First-principles data

Within TM, the (010) surface of FeReP (Pnma, no. 62) (7.5 Å thin film) is found to have a density of states within about 0.2 eV of the Fermi level of 0.787 states/eV per atom, a spin polarisation near the Fermi level of -14.17 % and a largest spin moment on one atom of 1.796 μB.
An As dopant on a Zn site (AsZn) in sanmartinite (WZnO4) (site fraction 1/4) was studied in r²SCAN, where its substitution energy equals 3.30 eV.
The (001) surface of AgYMg4 (Pmma, no. 51) (22.9 Å thin film) was studied in r²SCAN, where its mean distance to the nearest neighbour equals 2.846 Å, its distance between the film's outermost nuclei equals 21.03 Å and its shortest distance between two atoms equals 2.719 Å.
A neutral Sc-on-Zn antisite (site 1 of 3) in Sc4IrZn3 (P4/mmm) (32-atom cell, from the pure elements) was studied in MACE-MPA-0 (machine-learned potential), where its defect formation energy equals 1.48 eV.